{"formula": "Xe", "sg": "No. 229", "xc": "HSE06+D3", "remark": "doubtful", "reciprocal of the direction-averaged inverse hole effective mass [m_0]": 2.066}
{"formula": "Ti4Sr3BaO12", "sg": "No. 38", "xc": "r²SCAN", "remark": "doubtful", "reciprocal of the direction-averaged inverse hole effective mass [m_0]": 1.192}
{"formula": "Cl", "sg": "No. 12", "xc": "r²SCAN", "remark": "doubtful", "reciprocal of the direction-averaged inverse hole effective mass [m_0]": 1.206}
{"formula": "Zn2PbSe4", "sg": "I-4", "xc": "r²SCAN", "reciprocal of the direction-averaged inverse hole effective mass [m_0]": 0.174}
{"formula": "NiAs-type BaO", "sg": "No. 194", "case": "under 8 GPa", "xc": "PBEsol", "remark": "doubtful: two programs disagree under PBEsol", "reciprocal of the direction-averaged inverse hole effective mass [m_0]": 1.030}
{"formula": "RbBrF", "sg": "No. 139", "case": "in the RbClF lattice", "xc": "TM", "reciprocal of the direction-averaged inverse hole effective mass [m_0]": 1.980}
{"formula": "PdPbF6", "sg": "R-3m", "xc": "N12", "remark": "doubtful", "reciprocal of the direction-averaged inverse hole effective mass [m_0]": 2.520}
{"formula": "Ba3SrGe2O8", "sg": "Amm2", "xc": "PBEsol", "reciprocal of the direction-averaged inverse hole effective mass [m_0]": 1.728}
{"formula": "ordered Ga0.5Al0.5Sb", "sg": "No. 25", "xc": "TASK", "reciprocal of the direction-averaged inverse hole effective mass [m_0]": 0.159}
{"formula": "NbLaMg2O6", "sg": "No. 12", "xc": "r²SCAN", "remark": "doubtful", "reciprocal of the direction-averaged inverse hole effective mass [m_0]": 1.723}
{"formula": "C2H6Hg", "sg": "No. 14", "xc": "optB86b-vdW", "remark": "doubtful", "reciprocal of the direction-averaged inverse hole effective mass [m_0]": 2.155}
{"formula": "Pb2SrTe3", "sg": "No. 164", "xc": "optB88-vdW", "reciprocal of the direction-averaged inverse hole effective mass [m_0]": 0.244}
{"formula": "MgGeAs2", "sg": "I-42d", "case": "+1.2% biaxial strain in the (100) plane", "xc": "PBEsol", "reciprocal of the direction-averaged inverse hole effective mass [m_0]": 0.129, "strain energy [meV/atom]": 1.583, "direction-averaged in-plane stress σip (positive for tension) [GPa]": 0.870}
{"formula": "SbGa3S4Te2", "sg": "Cm", "xc": "r²SCAN", "reciprocal of the direction-averaged inverse hole effective mass [m_0]": 0.718}
{"formula": "NaAs3O4I2", "sg": "Amm2", "case": "at 8 GPa", "xc": "PBEsol+D3(BJ)", "reciprocal of the direction-averaged inverse hole effective mass [m_0]": 0.517}
{"formula": "Ca3HfZrO7", "sg": "I4mm", "xc": "r²SCAN", "reciprocal of the direction-averaged inverse hole effective mass [m_0]": 1.374}
{"formula": "C5H6N2O5", "sg": "P-1", "case": "+2.4% biaxial strain in the (001) plane, other dimensions held", "xc": "rVV10", "reciprocal of the direction-averaged inverse hole effective mass [m_0]": 2.293, "strain energy [meV/atom]": 1.614, "direction-averaged in-plane stress σip (positive for tension) [GPa]": 1.106}
{"formula": "Zn3CdSSe3", "sg": "No. 8", "xc": "GLLB-SC", "reciprocal of the direction-averaged inverse hole effective mass [m_0]": 0.333}
{"formula": "C3H6N8", "sg": "P-1", "case": "+2% biaxial strain in the (001) plane, other dimensions held", "xc": "r²SCAN+D3(BJ)", "remark": "doubtful", "reciprocal of the direction-averaged inverse hole effective mass [m_0]": 3.136}
{"formula": "AsOF", "sg": "No. 9", "case": "(100) biaxial strain, ε = +2%", "xc": "r²SCAN", "reciprocal of the direction-averaged inverse hole effective mass [m_0]": 1.710}
{"formula": "C10H8N6", "sg": "No. 4", "xc": "LAK", "remark": "doubtful", "reciprocal of the direction-averaged inverse hole effective mass [m_0]": 8.459}
{"formula": "palmierite-type Ba3Nb2O8", "sg": "R-3m", "case": "+0.5% biaxial strain in the (0001) plane", "xc": "revTPSS", "remark": "doubtful", "reciprocal of the direction-averaged inverse hole effective mass [m_0]": 3.287}
{"formula": "C4H6N4O3S2", "sg": "No. 2", "case": "biaxially strained by -1.5% in the (100) plane, cell otherwise fixed", "xc": "rVV10", "remark": "doubtful", "reciprocal of the direction-averaged inverse hole effective mass [m_0]": 5.072}
{"formula": "ScAuTe2", "sg": "No. 122", "xc": "r²SCAN", "reciprocal of the direction-averaged inverse hole effective mass [m_0]": 1.038}
{"formula": "Ba2SrCl6", "sg": "P-62m", "xc": "r²SCAN+D3(BJ)", "reciprocal of the direction-averaged inverse hole effective mass [m_0]": 1.265}
{"formula": "C10H6B2F4N4", "sg": "No. 12", "xc": "rVV10", "remark": "doubtful", "reciprocal of the direction-averaged inverse hole effective mass [m_0]": 2.278}
{"formula": "MgGeIn2O5", "sg": "P3m1", "xc": "r²SCAN+rVV10", "remark": "doubtful", "reciprocal of the direction-averaged inverse hole effective mass [m_0]": 2.344}
{"formula": "C8H6N2S6", "sg": "No. 14", "case": "under 1.5 GPa", "xc": "r²SCAN+D3(BJ)-ATM", "reciprocal of the direction-averaged inverse hole effective mass [m_0]": 0.943}
{"formula": "HfAg2TeO6", "sg": "No. 146", "xc": "PBEsol", "remark": "doubtful", "reciprocal of the direction-averaged inverse hole effective mass [m_0]": 2.394}
{"formula": "Mg3Hg2S4Se", "sg": "No. 160", "xc": "SCAN+rVV10", "reciprocal of the direction-averaged inverse hole effective mass [m_0]": 0.321}
{"formula": "C8H12S4", "sg": "No. 2", "case": "under 3 GPa", "xc": "rVV10", "reciprocal of the direction-averaged inverse hole effective mass [m_0]": 2.070}
{"formula": "wurtzite-kesterite ZnAg2SiS4", "case": "under uniaxial strain of +3% in the [010] direction", "xc": "r²SCAN", "reciprocal of the direction-averaged inverse hole effective mass [m_0]": 0.915, "strain energy [meV/atom]": 3.179, "axial stress under uniaxial loading (tensile positive) [GPa]": 1.712}